r2SCAN meta-GGA run on Ir5B2P (I4/mcm) finished: bulk modulus = 293 GPa
HSE06 hybrid DFT run on HgCaCs₂F₆ (R3) finished: theoretical least direct gap = 5.30 eV, theoretical band gap with spin-orbit coupling = 5.12 eV
r2SCAN meta-GGA run on ZnSeO₃ (Pbca) finished: formation energy = -1.19 eV per atom [measured: ZnSeO3 (α): formation enthalpy -636.8 kJ/mol (single crystal, 298.15 K, solution calorimetry)]
HSE06 hybrid DFT run on Y₃SiN₄F (I4/mcm) finished: theoretical band gap = 3.01 eV
r2SCAN meta-GGA run on W₂MgN₄ (Pnnm), (110) surface finished: surface energy = 1.38 J/m²
QSGW with the vertex run on Na3SeF (Pm-3m) finished: band gap by QSGW with the vertex = 4.90 eV, least direct gap by QSGW with the vertex = 5.08 eV
r2SCAN meta-GGA run on WTa₂N₅ (C2/m), (010) surface finished: surface energy = 1.25 J/m²
r2SCAN+D4 run on Nd(NH₂SO₃)₃·2H₂O (P1̄), (010) surface (remark: 4f levels left out) finished: ionization potential = 7.08 eV
r2SCAN meta-GGA run on Si39C41 (I-4m2) finished: volume = 10.4 Å³ per atom
r2SCAN meta-GGA run on Sr₃NTe (Pm3̄m), (211) surface finished: surface energy = 0.23 J/m²
r2SCAN+rVV10 run on In₂CuAgTe₂Se₂ (C2) finished: volume = 28.6 Å³ per atom
r2SCAN meta-GGA run on AlBe₂Gd₃O₈ (P2₁/c) (remark: the magnetic order is undecided) finished: largest atomic moment = 6.86 μB, magnetisation = 0.00 T, lead of parallel spins over the best other order = -2 meV per magnetic atom
r2SCAN+U run on MgMnV2O8 (C2/m) (remark: the magnetic order is undecided) finished: net magnetic moment = 0.25 μB per atom
r2SCAN, averaged at 300 K, over all directions run on Mg15ZnS16 (Im-3m) finished: mean hole mass = 1.01 mₑ
r2SCAN meta-GGA run on CuTm₆Sb₂ (P6̄2m) finished: bulk modulus = 68 GPa
r2SCAN+rVV10 run on In₂TeS₄ (I4/m), (100) surface finished: ionization potential = 6.32 eV
r2SCAN+rVV10 run on Ge₇SiO₁₆ (Cmmm) finished: volume = 9.1 Å³ per atom
r2SCAN meta-GGA run on InPO₄ (Pmn2₁) finished: density = 4.75 g/cm³, energy above competing phases = 22 meV/atom, cohesive energy = 5.09 eV/atom [measured: InPO4 (orthorhombic, Cmcm): density 4.828 g/cm³]
RPBE run on CoZn3 (I4/mmm), (112) surface (remark: on (112), nearest to Co) finished: barrier to splitting gaseous H2 in RPBE = 0.15 eV, transition-state energy for splitting H2 in RPBE = 0.15 eV
r2SCAN meta-GGA run on SnAl₃MgN₅ (I4̄) finished: shear modulus = 99 GPa, Young's modulus = 250 GPa
r2SCANh run on Mg11PtW12O48 (C2) finished: formation energy = -2.53 eV per atom
r2SCAN+rVV10 run on Be₆KIBr₁₂ (R3̄) finished: volume = 28.1 Å³ per atom
HSE06 hybrid DFT run on HfSiO4 (P21/c) finished: theoretical least direct gap = 6.13 eV, theoretical band gap with spin-orbit coupling = 6.12 eV [measured: HfSiO4 (amorphous): band gap 6.0 eV]
DFT (PBEsol) run on PtTi₃C₂ (P6₃/mmc) finished: net magnetic moment = 0.00 μB per atom